Task: estimate the r²SCAN result for BN (boron nitride) (Fmm2).
Answer: calculated density 2.19 g cm⁻³, energy relative to competing phases -1239 meV per atom and E_coh per atom 6.87 eV atom⁻¹
Experiment gives BN (phase not stated) a density of 2.25 g/cm³ (ceramic, 0 to 5% porosity) and a cohesive energy of 6.732 eV per atom (heats of formation).

Task: estimate the HSE06 result for defect chalcopyrite HgAl₂Te₄.
Answer: E_f -0.52 eV atom⁻¹

Q: What does r²SCAN give for Ti₂H₅ (P4/mmm)?
A: The total magnetic moment per atom is 0.00 μ_B/atom.

Q: What does r²SCAN+U give for Sr₄Sn₃VO₁₂ (P1)?
A: The E_f is -2.65 eV atom⁻¹.